Computed values

a free-standing (011) film of 8 cation layers cut from polar orthorhombic (Pca21) Hf0.5Zr0.5O2, polar axis c, Hf and Zr in alternate planes, with 3 × (O replaced by 2 F) on each face per 37 Å² cell by r2SCAN+rVV10 (remark: not checked against measurements) -> spacing between cation layers 7 and 8 (counted from the polarization's positive face) 1.693 Å